DFT results

non-crystalline SiC hydrogenated to 42 at.% H (cell formula Si40C44H60), one CH4 molecule, at one cell's lowest site, centred 1.65 Å from the nearest atom of the undisturbed glass, closest contact H to H 1.92 Å / rev-vdW-DF2 on r2SCAN+rVV10 geometries (remark: not checked against measurements; the glass is a bond-switching model) / solution energy (from the free gas, negative if bound): 0.52 eV
Mo2C (Pbcn), interstitial W / optB86b-vdW on r2SCAN geometries (remark: not checked against measurements; it pushes an atom of Mo off its site) / solution energy (against bulk W): 5.81 eV
an extra Cd atom in amorphous SiO2, charge +1, Fermi level at mid-gap, mean over cells' lowest sites / PBEsol on r2SCAN geometries (remark: not checked against measurements; a learned potential made the glass) / solution energy (against bulk Cd): 1.98 eV / solution energy (against a free Cd atom): 0.78 eV
Si28B6P4O75 glass (a borophosphosilicate with Si, B and P in the atomic proportions 14:3:2), one H2 molecule, at one cell's lowest site, centred 2.86 Å from the nearest atom of the undisturbed glass, closest contact H to B 2.84 Å / PBE0-D3(BJ) on r2SCAN+rVV10 geometries (remark: not checked against measurements; the glass is a bond-switching model) / solution energy (from the free gas, negative if bound): -0.15 eV
ScAl (Pm-3m, cubic), F(i), most stable site, F next to 2 Al and 4 Sc, F taken from F2 gas / RPBE on rescaled r2SCAN geometries (remark: not checked against measurements) / solution energy (without zero-point energy): -2.52 eV / solution energy (with zero-point energy from r2SCAN): -2.52 eV
WN (Pm-3m, cubic), Ru(N), rich limits set by the pure elements or spontaneous vacancies, ignoring other compounds / optB86b-vdW on r2SCAN geometries (remark: not checked against measurements) / solution energy (W-rich, Ru from bulk Ru): 1.82 eV / solution energy (N-rich, Ru from bulk Ru): 2.91 eV
TaC (Fm-3m, cubic), V_Ta–Cl complex, Cl next to 5 Ta and 9 C, host C displaced off the lattice sites, including the vacancy's formation, Cl taken from Cl2 gas, removed Ta referred to the pure element / r²SCAN (remark: not checked against measurements) / solution energy (without zero-point energy): 7.06 eV / solution energy (with zero-point energy): 7.10 eV
ZrN (Fm-3m, cubic), Ru(i) / PBEsol on r2SCAN geometries (remark: not checked against measurements) / solution energy (against bulk Ru): 8.74 eV